Q: What does DD-r2SCAN give for interstitial F in monoclinic HfO2 [P21/c] (net spin 2 μB at charge +1 and 1 μB at charge 0, in a metastable form at charge 0) (remark: the same atoms are lower as another defect; the host also self-traps holes; such values missed their lab check)?
A: The E_abs for hole photoemission to the valence band from q = +1 (vertical) is 2.72 eV.